compound, space group, system, functional, remark, result
"GaN (wurtzite), Gd content 33.3% of cation sites", -, "(0001) thin film under +2% biaxial strain, one quasirandom Ga32Gd16N48 supercell", HSE06 on r2SCAN+rVV10 geometries, this method missed its lab check; 4f levels left out, theoretical bandgap (counting any defect levels) 2.74 eV
amorphous indium gallium zinc oxide with an atomic ratio of In:Ga:Zn = 2:2:1, -, "O atom (of a hydroxyl; neighbours Ga at 2.07 Å (which has 5 O), In at 2.27 Å (5 O), In at 2.35 Å (6 O); H at 0.969 Å; 0.97 Å from the defect) at interstitial H (charge -1; as a hydroxyl; nearest metals Ga at 2.4 Å, In at 2.6 Å, In at 2.7 Å, In at 3.2 Å and In at 3.2 Å)", DFT (r2SCAN), "such values missed their lab check; a learned potential made the glass; metals trap two of the electrons, and in HSE06 such forms are almost never as stable as charge +1; includes a lasting rearrangement of the glass", C_Q(¹⁷O) -6.38 MHz; η (EFG) 0.52
amorphous gallium zinc oxide with an atomic Ga:Zn ratio of 2:1, -, "Zn atom (bonded to 4 O at 1.91 to 2.11 Å), pristine structure from quench run 2", HSE06 on r2SCAN geometries, such values missed their lab check; a learned potential made the glass, electric quadrupole interaction constant C_Q(⁶⁷Zn) 21.5 MHz
surface-hydroxylated m-HfO2(-111) (2.3 OH_t and 2.3 OH_br per nm²), -, "C atom (in C2H7N, which has no bond to the surface; bonded to 3 H and N; one of 2 alike) of reacted Hf(NMe2)4 (split into C6H18HfN3 (on Hf and O) and C2H7N (with H from the slab, with no bond to the surface)), at a coverage of 0.76/nm²", r2SCAN on r2SCAN+rVV10 geometries, other products may be lower, Bader effective charge of carbon in the ground state 0.36 e; Bader charge of C with the core hole (hole charge included) -0.76 e; Bader electron gain ΔN of the adsorbate in response to core ionization (overestimates the transferred charge) 0.09; initial-state ΔBE(C 1s) range across like atoms (max − min) 0.26 eV
rutile TiO2 with 1 N for O and 1 interstitial H in 16 formula units, -, "lowest arrangement found, stress-free, space group Cm, the ideal rutile cell's axes a ≤ b", r2SCAN+rVV10, "this method missed its lab check; the rutile cell can't hold a distortion that may lower it; the cell is polar, so this may be a frozen ferroelectric's response; undoped rutile TiO2 comes out much too soft", a-axis soft-mode frequency 116 cm-1; frequency of the soft mode polarized along b 109 cm-1; soft-mode frequency (E ∥ c) 81 cm-1; Δε_soft/ε_ion along a 0.21; ratio of the soft-mode dielectric strength to the ionic permittivity along b 0.16; fraction of the c-axis ionic permittivity due to the soft mode 0.17
amorphous indium gallium oxide with an atomic In:Ga ratio of 1:1, -, "In atom (bonded to 7 O; to 6 O without the defect; 3.91 Å from the defect) at an O vacancy (charge +2; the missing O was bonded to 3 In and 1 Ga; nearest metals Ga at 2.0 Å, In at 2.3 Å, In at 2.5 Å, In at 2.7 Å and In at 3.3 Å)", DFT (r2SCAN), "not checked against measurements; a learned potential made the glass; without the cell's charged background, about 0.2 eV higher per unit of positive charge; with the core hole its sign may differ", initial-state In 1s core-level shift (CLS) from the mean In binding energy in the defect-free film 0.52 eV; initial-state ΔBE(In 1s) vs. the same atom without the defect 0.07 eV
"layered hexagonal GaN alloyed with Yb (25% of the cation sublattice), flat layers imposed", -, "σ = 0, single SQS configuration, Ga36Yb12N48", r2SCAN+rVV10, not checked against measurements, lattice parameter a 3.463 Å; cell parameter c 4.700 Å
the gas-phase dissociative electron attachment e⁻ + Ir(thd)(CO)2 → Ir(CO)2⁻ + thd, -, "thd: 2,2,6,6-tetramethyl-3,5-heptanedionato", r2SCAN-D4//ωB97X-D3(BJ), not checked against measurements, thermochemical threshold at 0 K 2.54 eV
Mo2N, I41/amd, "Ru migration by the vacancy mechanism, on Mo's site, paired with a vacancy of Mo", PBEsol on r2SCAN geometries, "not checked against measurements; the host's order may not be its lowest; the perfect host can distort, which makes this less sure; may not be converged with the cell's size; the host rearranges differently round the pair and the lone vacancy", solute–vacancy binding energy (positive = attractive) 0.12 eV
"HBr adsorbed on hydroxylated monoclinic ZrO2(-111), with 4.5 bridging OH per nm²", -, "coverage 0.75 per nm², intact", RPA+rSE@PBEsol//r2SCAN+rVV10, "not checked against measurements; at best metastable, as a reacted form is lower in r2SCAN+rVV10", "electronic adsorption energy ΔE_ads, exothermic negative -0.44 eV"
N_O in amorphous In-Ga-Zn-O (In:Ga:Zn = 1:4:1), -, "O site, first coordination shell in the undefected structure: 3 Ga at 1.88, 1.89, 2.00 Å", HISS, "a learned potential made the glass; not checked against measurements, and a related check on crystals missed; a single hole may be bound too weakly; one site in one model; may include the glass's own relaxation; includes a lasting rearrangement of the glass", donor level (+1/0) below E_c 1.84 eV; donor level (+1/0) above E_v 2.16 eV
clean Ru(0001), -, "surface Ru atom (bonded to H and 9 Ru; level with the adsorbate-free surface's top heavy atom) beside intact adsorbed SiH3(NiPr2), at a coverage of 0.99/nm²", r2SCAN ΔSCF on r2SCAN+rVV10 geometries, "its lab check passed, but had no case like this; at best metastable, as a reacted form is lower", ruthenium 3d5/2 electron binding energy below the Fermi level after calibration against a single experimental peak 279.67 eV; Ru 3d5/2 core-level shift with respect to the substrate line -0.32 eV; initial-state component of the Ru 3d5/2 binding energy shift with respect to the substrate line -0.28 eV; final-state relaxation term in BE(Ru 3d5/2) − BE(substrate Ru 3d5/2) -0.04 eV
Si(001)-2x1 with a chemisorbed H layer, -, "band of the scissor of SiH2 bonded to two Si (2 modes per cell) at the reacting site before the step H* + H* → H2(g) (with both atoms from the first of two neighbouring top atoms that aren't dimerised (SiH-H and SiH-H); each site atom also has an outer H), cell area 2.4 nm²", r2SCAN+rVV10, -, intensity-weighted mean harmonic frequency 912 cm-1; harmonic vibrational frequency upon H-to-D isotopic substitution 658 cm-1
amorphous In-Ga-Zn oxide (In:Ga:Zn = 2:3:1), -, "In atom (bonded to 6 O; 3.97 Å from the defect) at an O vacancy holding one H (charge -1; as H on metal; the missing O was bonded to 2 In, 1 Ga and 1 Zn; nearest metals In at 1.5 Å, In at 1.8 Å, In at 2.6 Å, In at 2.8 Å and Ga at 3.4 Å)", LAK on r2SCAN geometries, "such values missed their lab check, which had only other elements; a learned potential made the glass; metals trap two of the electrons, and in HSE06 such forms are almost never as stable as charge +1", ¹¹⁵In quadrupolar coupling constant C_Q 234 MHz
CH3NH* dissociation to CH3* + NH* on Al3Ti(110)-Al, -, -, rev-vdW-DF2, -, "d_TS(C-N), breaking bond 2.09 Å; ν_imag of the transition state (magnitude, slab frozen) 564 cm-1; net Bader charge of the adsorbate at the transition state -1.33 e; zero-point energy contribution to the forward activation barrier -0.15 eV"
gas-phase dissociative electron attachment e⁻ + Mo(iPr)F5 → Mo(iPr)F4⁻ + F, -, -, PBE0-D3(BJ)//ωB97X-D3(BJ), not checked against measurements, thermochemical threshold at 0 K 0.68 eV